Calculated properties

Compound & Symmetry & Functional & Remark & Result \\
\hline
Ra₃CaO₄ & Cmmm & HISS+SOC & doubtful & hole effective mass mh* harmonically averaged over directions 0.730 mₑ \\
Zn6S3Se2Te & P31m & GGA-PBEsol & - & hole effective mass mh* harmonically averaged over directions 0.298 mₑ; G_Hill 29.52 GPa; Young's modulus (Voigt–Reuss–Hill average) 77.22 GPa; second-order elastic constant C11 108.2 GPa; second-order elastic constant C12 49.78 GPa \\
MgInBr2Cl & P4/mmm & GGA-PBEsol & - & hole effective mass mh* harmonically averaged over directions 0.512 mₑ; G_Hill 17.70 GPa; Young's modulus (Voigt–Reuss–Hill average) 45.10 GPa; second-order elastic constant C11 58.97 GPa; second-order elastic constant C12 17.15 GPa \\
CsNaH₂ & R3m & r²SCAN & doubtful & hole effective mass mh* harmonically averaged over directions 0.940 mₑ \\
HfZr₂SSe₅ & Cm & r2SCAN+D3(BJ) & - & hole effective mass mh* harmonically averaged over directions 0.586 mₑ; ω_max(Γ) of the simulation cell 296.3 cm⁻¹; energy of mixing ΔE_mix (reference states: Zr₃SSe₅ and Hf₃SSe₅, both in space group P31m) 0.377 meV atom⁻¹ \\
AuAlS₂ & Pccm & TASK & - & hole effective mass mh* harmonically averaged over directions 0.342 mₑ \\
Sn₅S₂Te₃ & Cm & TPSS & doubtful: the gap is so narrow that the bands may be inverted & hole effective mass mh* harmonically averaged over directions 0.118 mₑ \\
KMgTlF₄ & I4mm & GGA-PBEsol & - & hole effective mass mh* harmonically averaged over directions 1.079 mₑ; G_Hill 19.05 GPa; Young's modulus (Voigt–Reuss–Hill average) 50.52 GPa; second-order elastic constant C11 92.34 GPa; second-order elastic constant C12 31.82 GPa \\
NaAuF₆ & R-3 & vdW-DF-C09 & - & hole effective mass mh* harmonically averaged over directions 3.759 mₑ; G_Hill 16.47 GPa; Young's modulus (Voigt–Reuss–Hill average) 42.28 GPa; second-order elastic constant C11 46.37 GPa; second-order elastic constant C12 20.53 GPa \\
Mg3Zn3GeO8 & C2/m & GGA-PBEsol & doubtful & hole effective mass mh* harmonically averaged over directions 0.823 mₑ \\
CuScTe₂ & I-42d & SCAN+rVV10 & doubtful & hole effective mass mh* harmonically averaged over directions 1.872 mₑ \\
YGa2AlN4 & Pm & r²SCAN & - & hole effective mass mh* harmonically averaged over directions 1.629 mₑ \\
Mg₂SiGeAs₄ & I-4 & r²SCAN & - & hole effective mass mh* harmonically averaged over directions 0.248 mₑ; G_Hill 30.98 GPa; Young's modulus (Voigt–Reuss–Hill average) 79.86 GPa; ω_max(Γ) of the simulation cell 384.5 cm⁻¹; energy of mixing ΔE_mix (reference states: MgSiAs₂ and MgGeAs₂, both in space group I-42d) -0.454 meV atom⁻¹; ν (Hill average) 0.289 \\
Hf3S4Se2 & Cm & TASK & - & hole effective mass mh* harmonically averaged over directions 0.393 mₑ \\
Cd₃Mg₄S₆Se & R3m & LDA & - & hole effective mass mh* harmonically averaged over directions 0.420 mₑ \\
K₃AgO₂ & Ibam & r2SCAN+D3(BJ) & doubtful & hole effective mass mh* harmonically averaged over directions 5.008 mₑ \\
Au₃TaSe₂Te₂ & Cmm2 & TASK & - & hole effective mass mh* harmonically averaged over directions 0.375 mₑ \\
W2SeSTe2 & Pm & r2SCAN+rVV10 & - & hole effective mass mh* harmonically averaged over directions 0.851 mₑ; ω_max(Γ) of the simulation cell 376.6 cm⁻¹; energy of mixing ΔE_mix (reference states: WSTe and WSeTe, both in space group R3m) -2.557 meV atom⁻¹ \\
CsKAuP & Ama2 & BEEF-vdW & - & hole effective mass mh* harmonically averaged over directions 2.148 mₑ \\
BaCa₃SbTe₂Cl & Immm & mBEEF & - & hole effective mass mh* harmonically averaged over directions 0.397 mₑ \\
Na2ThSb2 & P-3m1 & r²SCAN & doubtful & hole effective mass mh* harmonically averaged over directions 0.414 mₑ \\
Sc₄GaAs₅ & Imm2 & AM05 & - & hole effective mass mh* harmonically averaged over directions 1.126 mₑ \\
AgPbSb & F-43m & HLE16 & doubtful: the gap is so narrow that the bands may be inverted & hole effective mass mh* harmonically averaged over directions 0.373 mₑ \\
NaCu₂VSe₄ & P-42m & GGA-PBEsol & doubtful & hole effective mass mh* harmonically averaged over directions 0.654 mₑ \\